## bare Mo(110) slab, reaction [C7H5O2]* + MoO2Cl2 → Cl* + [C7H5O2]MoO2Cl* at a full inhibitor layer of benzoic acid (bound by PhCOOH → C7H5O2* + ½ H2; 2.0 per nm²), 1.54 nm² cell
optB88-vdW//r²SCAN+rVV10 results
remark: not checked against measurements
reaction energy to the adsorbed products, relative to the separated reactants: -1.04 eV

## amorphous MoO3 with 4.1 OH per nm² (a model of molybdenum's native oxide), reaction O-H* + Ru(EtCp)2 → O-Ru(EtCp)* + EtCpH (Ru(EtCp)2 = bis(ethylcyclopentadienyl)ruthenium) at a full inhibitor layer of pyridine (bound by pyridine → C5H4N* + H*; 2.0 per nm²), 1.46 nm² cell
rev-vdW-DF2//r²SCAN+rVV10 results
remark: not checked against measurements; a structure isn't fully relaxed; one patch of a glass that a learned potential made
reaction energy to the adsorbed products, relative to the separated reactants: 0.20 eV

## hydroxylated monoclinic ZrO2(-111), with 4.5 bridging OH per nm², reaction MoCl5 → MoCl4* + Cl* at a full inhibitor layer of trimethoxy(propyl)silane (bound by Si(nPr)(OMe)3 + H* → SiC5H13O2* + CH4O; 2.3 per nm²), less one molecule per cell,, 1.33 nm² cell
r²SCAN+rVV10 results
remark: not checked against measurements; in the adsorbed product the ligand only bridges to the surface; other bonds change too
reaction energy to the adsorbed products, relative to the separated reactants: -3.12 eV

## amorphous Si3N4 film surface with NH2 and NH site densities of 4.3 and 4.3 nm⁻², respectively, reaction [C9H21NO3Si]H* + Hf(NMe2)4 → [C9H21NO3Si]Hf(NMe2)3* + HNMe2 (Hf(NMe2)4 = tetrakis(dimethylamido)hafnium) at a full inhibitor layer of (3-aminopropyl)triethoxysilane (bound by APTES → SiC9H22NO3* + H*; 1.7 per nm²), 1.16 nm² cell
ωB97M-V//r²SCAN+rVV10 results
remark: not checked against measurements; its edge-sharing tetrahedra may be unusually reactive; one patch of a glass that a learned potential made; the reference layer relaxed to a lower form; the slab has a lower form
reaction energy to the adsorbed products, relative to the separated reactants: -0.96 eV

## 2×1 reconstruction of Si(100) with one NH2 and one H coadsorbed on each dimer and NH2 at the same end of every dimer in a row, reaction Si-H* + HfCp(NMe2)3 → Si-Hf(C5H5)(NMe2)2* + HNMe2 (HfCp(NMe2)3 = (cyclopentadienyl)tris(dimethylamido)hafnium), 1.18 nm² cell
ωB97M-V//r²SCAN+rVV10 results
remark: not checked against measurements
reaction energy to the adsorbed products, relative to the separated reactants: -0.40 eV
reaction energy including product desorption, relative to the separated reactants: -0.02 eV
energy cost of desorbing the volatile by-product: 0.38 eV

## wurtzite CoO(0001) with 5.7 bridging OH per nm² (a model of cobalt's native oxide), reaction Mo(NtBu)2(NMe2)2 → Mo(NtBu)2(NMe2)* + NMe2* (Mo(NtBu)2(NMe2)2 = bis(tert-butylimido)bis(dimethylamido)molybdenum), 1.40 nm² cell
rev-vdW-DF2//r²SCAN+rVV10 results
remark: not checked against measurements; this method nearly closes the oxide's gap
reaction energy to the adsorbed products, relative to the separated reactants: -1.36 eV

## amorphous HfO2 with 6.7 OH per nm², reaction Hf(NMe2)4 → HfC8H24N4(H)* (in which the surface's O-H bond parts, with what it took from the surface in brackets; Hf(NMe2)4 = tetrakis(dimethylamido)hafnium) at a full inhibitor layer of HCOOH (bound by HCOOH + OH* → CHO2* + H2O; 6.7 per nm²), less one molecule per cell,, 1.19 nm² cell
ωB97M-V//r²SCAN+rVV10 results
remark: not checked against measurements; one patch of a glass that a learned potential made
reaction energy to the adsorbed products, relative to the separated reactants: -1.08 eV

## bare Cu(111) slab, reaction Mo(C6H6)2 → C12H11Mo* + H* (by C-H scission), 0.88 nm² cell
RPBE//r²SCAN+rVV10 results
remark: not checked against measurements; a structure isn't fully relaxed
ΔE_r for forming the adsorbed products from the non-interacting reactants, with the surface annealed: 1.47 eV